Calculated properties

DFT (r2SCAN) predicts that a substitutional manganese impurity at the Σ5 (310)[001] symmetric tilt grain boundary in face-centered cubic copper (one Mn atom per 0.20 nm² of boundary, pulled along its normal at 0 K with the lateral lattice held, 40-site bicrystal 3.6 Å across at its narrowest with boundaries 12 Å apart) (remark: not checked against measurements; too small to tell from the scatter between runs) has an ideal tensile strength change vs. pristine GB of 8.7 %.